tetragonal AgAu4Sn3Sr2 (space group P-4m2, #115), biaxial ε∥ = +2%, (001) plane by r²SCAN → volume 25.0 A^3/atom
triclinic ordered Sr0.25Ca1.75Ni (space group P1, #1), biaxial ε∥ = +4.5%, (100) plane by HSE06 → electronic density of states near the Fermi level (within about 0.4 eV) 0.583 states/eV per atom, total energy per atom referenced to zero strain 14.53 meV/atom, average in-plane stress (tensile positive) 1.516 GPa
tetragonal Sc2Zn (space group I4/mmm, #139) by vdW-DF3-opt2 → electronic density of states near the Fermi level (within about 0.2 eV) 1.422 states/eV per atom, average band velocity magnitude at EF 1.820 10⁵ m/s
cubic AuZn5 (space group F-43m, #216) by HSE06 → electronic density of states near the Fermi level (within about 0.2 eV) 0.239 states/eV per atom